At the PBEsol ΔSCF on r²SCAN+rVV10 geometries level, a surface Ni atom (bonded to 5 Si, and to Zr of the adsorbate; 1.3 Å below the adsorbate-free surface's top heavy atom) beside intact adsorbed ZrCl4 on clean NiSi(010) (Pnma setting, b the shortest axis) (coverage 0.89 per nm²) (remark: its lab check passed, but had no case like this; the thin slab distorts; the surface is metastable, as it has a lower form; a bond of the surface opens) shows a core-level Ni 2p3/2 binding-energy shift (relative to the substrate's own line) of -0.46 eV.